1. Ba2Au2Ge in Immm, #71: r²SCAN ΔE_f -0.68 eV/atom
2. Sr4PbO5 in I4, #79: the study of doping limits (r2SCAN, against HSE06's band edges) p-type doping limit relative to the valence band maximum 0.41 eV, n-type pinning energy below the CBM 1.85 eV
3. LaBiAl2O6 in Cmc21, #36: r²SCAN computed band-gap energy 3.54 eV
4. Cu3Mg2SbO6 in P6322, no spin: r²SCAN ΔE_f -1.71 eV/atom
5. Mg2SnTe2I2 in R-3m, #166: r2SCAN+rVV10 calculated density 5.07 g/cm3, energy relative to competing phases 42 meV per atom, cohesive energy of the solid 3.00 eV/atom
6. Y3ScS6 in Ia-3, #206: r²SCAN calculated density 3.42 g/cm3, energy relative to competing phases 16 meV per atom, cohesive energy of the solid 5.75 eV/atom
7. Hf2TiO6 in Cc: r²SCAN shear modulus G 70 GPa, modulus of elasticity in tension 189 GPa
8. Sr3SiO5 in P4/ncc, #130: r2SCAN+U ΔSCF, scaled to measurement lowest Ce³⁺ 4f–5d absorption energy 2.95 eV, Ce³⁺ 5d–4f emission energy 2.49 eV
9. CaSnTeO6 in P312, #149: r²SCAN shear modulus G 55 GPa, modulus of elasticity in tension 141 GPa
10. Cs2MnSe2 in P2/m, #10: r2SCAN+rVV10 net magnetic moment μ 0.00 μB per atom
11. Ti3BN in P21/m, #11, (10-3) face: r²SCAN specific surface energy 2.43 J/m²
12. Al2TiO5 in P2/m: r²SCAN shear modulus G 102 GPa, modulus of elasticity in tension 260 GPa; vs lab value: Al2TiO5 (Cmcm): Young's modulus = 17 GPa (ceramic)